According to r2SCAN+rVV10, KTa3Si6N12 (P-62m) has an incompressibility of 114 GPa.
At the DFT (r2SCAN) level, orthorhombic Hf5Ir2Cu3AlSn4 (Cmc2_1, #36) shows an incompressibility of 126 GPa.
At the DFT (r2SCAN) level, Cu2GeTe3 (Imm2) shows an incompressibility of 55 GPa.
At the DFT (r2SCAN) level, rhombohedral KScO2 (R-3m, #166) shows an incompressibility of 109 GPa.
At the DFT (r2SCAN) level, orthorhombic NaBC (Cmce, #64) shows an incompressibility of 113 GPa.
At the r2SCAN+rVV10 level, monoclinic NaPb2BiSe4 (C2/m, #12) shows an incompressibility of 43 GPa.
At the DFT (r2SCAN) level, tetragonal CaTiAl4 (P4/nmm, #129) shows an incompressibility of 59 GPa.
According to r2SCAN+rVV10, PdPtRu2Te8 (P-1) has an incompressibility of 104 GPa.
According to DFT (r2SCAN), orthorhombic CaYO(BO3) (Pnma, #62) has an incompressibility of 102 GPa.
According to r2SCAN+rVV10, trigonal Mg3Al4As6S8Cl2 (P-3m1, #164) has an incompressibility of 33 GPa.
At the r2SCAN+rVV10 level, monoclinic Sc25Te36 (C2/m, #12) shows an incompressibility of 39 GPa.
At the r2SCAN+rVV10 level, monoclinic TlGe2PH4Cl6 (P2_1, #4) shows an incompressibility of 13 GPa.
At the DFT (r2SCAN) level, trigonal SrHfTeO6 (P312, #149) shows an incompressibility of 97 GPa.
According to r2SCAN+U, Lu2Ni2O7 (Fd-3m) has an incompressibility of 219 GPa.
At the r2SCAN+rVV10 level, trigonal InAl2Sb3 (P3m1, #156) shows an incompressibility of 53 GPa.
At the DFT (PBEsol) level, orthorhombic CaV3Sb4 (Fmmm, #69) shows an incompressibility of 79 GPa.
According to DFT (r2SCAN), orthorhombic Ta2NbC3 (Cmcm, #63) has an incompressibility of 329 GPa.
At the r2SCAN+rVV10 level, trigonal Ba2As (P-3m1, #164) shows an incompressibility of 13 GPa.
At the DFT (r2SCAN) level, tetragonal Mn9Al (P4/nmm, #129) shows an incompressibility of 74 GPa.
According to DFT (r2SCAN), trigonal Ti11Ta7Sn9C12 (P31m, #157) has an incompressibility of 160 GPa.
At the r2SCAN+U level, monoclinic AgFeMo2O8 (C2/c, #15) shows an incompressibility of 41 GPa.
At the r2SCAN+rVV10 level, trigonal CdZn4Te5 (P3m1, #156) shows an incompressibility of 49 GPa.
At the DFT (r2SCAN) level, monoclinic Co2Ge3 (C2/c, #15) shows an incompressibility of 131 GPa.
According to r2SCAN+rVV10, trigonal SrLu2Hf4S12 (P-31m, #162) has an incompressibility of 41 GPa.
At the DFT (r2SCAN) level, trigonal HfTiW2C4 (P-3m1, #164) shows an incompressibility of 326 GPa.
According to DFT (r2SCAN), K2CdO2 (P21/c) has an incompressibility of 45 GPa.
According to DFT (r2SCAN), tetragonal SrRh4Si3 (P4/mmm, #123) has an incompressibility of 100 GPa.
At the DFT (r2SCAN) level, layered perovskite KLaTiO4 shows an incompressibility of 103 GPa.
At the DFT (r2SCAN) level, orthorhombic CsTa2WTeSe3S2 (Amm2, #38) shows an incompressibility of 35 GPa.
According to r2SCAN+rVV10, tetragonal Ag2BeSiTe4 (I-4, #82) has an incompressibility of 53 GPa.
At the DFT (r2SCAN) level, Rh3Bi2Te (Cmcm) shows an incompressibility of 129 GPa.
At the DFT (r2SCAN) level, LaPaTiN3 (Imm2) shows an incompressibility of 172 GPa.